Computed values

1. BaCa2Ge4 (space group Immm): r2SCAN N_5d(E<sub>F</sub>) of Ba in states/(eV·Ba atom) 0.26, N_3d(E<sub>F</sub>) of Ca in states/(eV·Ca atom) 0.34, N_4s(E<sub>F</sub>) of Ge in states/(eV·Ge atom) 0.054, N_4p(E<sub>F</sub>) of Ge in states/(eV·Ge atom) 0.34
2. Ba3Pt4Al4 (space group Cmcm): r2SCAN N_5d(E<sub>F</sub>) of Ba in states/(eV·Ba atom) 0.53, N_5d(E<sub>F</sub>) of Pt in states/(eV·Pt atom) 0.19, N_3p(E<sub>F</sub>) of Al in states/(eV·Al atom) 0.52